With r2SCAN, we obtain for MgBi₂Ba₃O₉ (space group P3̄m1) a states at Fermi level with spin-orbit coupling of 0.012 per eV per atom.

Calculations on SnSe3 (space group P21/m) with r2SCAN with spin–orbit coupling (remark: The undoped crystal's own electrons and holes change the coefficient by 10 μV/K or more up to 10²⁰ per cm³ at 300 K, up to 10²⁰ at 600 K and up to 10²¹ at 900 K, and the second set's often at heavier doping and lower temperature too. Those values hang on the overlap, and on giving electrons and holes the same relaxation time. r2SCAN can close a real gap. HSE06 gives these bands no gap) yield a undoped Seebeck coefficient with scattering by density of states (300 K) of 41 μV/K, a undoped Seebeck coefficient with scattering by density of states (600 K) of 62 μV/K and a undoped Seebeck coefficient with scattering by density of states (900 K) of 66 μV/K.

With r2SCAN, we obtain for CrVO4-type TlPO₄ (at 600 K) a lattice thermal conductivity of 1.7 W/(m K), an isotopically pure lattice thermal conductivity of 1.7 W/(m K), a lattice thermal conductivity in 100 nm grains of 1.5 W/(m K), a lattice thermal diffusivity of 0.61 mm²/s, an isochoric heat capacity of 2.77 MJ/(m³ K) and a heat capacity weighted anharmonic linewidth percent of frequency of 7.2.

With r2SCAN+U, we obtain for MgCoFe4O8 (space group R3m) a theoretical least direct gap of 1.73 eV.